According to rev-vdW-DF2, an ordered monolayer of the alcohol C12H26O (R-OH → RO* + H*, R = dodecyl, H* on a surface anion) on pristine m-ZrO2(001) (surface density 3.73 molecules per nm², 1 in each cell) (remark: this kind of calculation missed its lab check; such tilts were far too large) has a chain tilt angle from the surface normal of 49 deg.